| compound | case | theory | remark | result |
|---|---|---|---|---|
| F_O in amorphous In-Ga-Zn-O (In:Ga:Zn = 1:1:2) | charge +1, as a fluoride ion, with F bonded to Zn at 2.07 Å, In at 2.19 Å, Zn at 2.29 Å | DFT (r2SCAN) | a learned potential made the glass | highest harmonic wavenumber of the defect's atoms, with the host held 319 cm-1; Bader charge of that F -0.79 e |
| β-Si3N4(0001) surface with 6.0 Cl atoms and 6.0 NH groups per nm² | etch step (*N)2(*NH)SiCl + HF(g) + HF(g) → (*N)2(*NH)SiF + HCl(g) + HF(g) (HF replacing Cl, with a second HF as the proton's relay), 1.50 nm² cell | HSE06-D3(BJ)//r2SCAN+rVV10 with a ωB97M-V cluster correction | r2SCAN+rVV10 missed its lab check on barriers | activation barrier (from the adsorbed state) 1.80 eV; transition-state energy (relative to the separated reactants) 1.28 eV; reverse barrier (from the adsorbed products) 2.26 eV |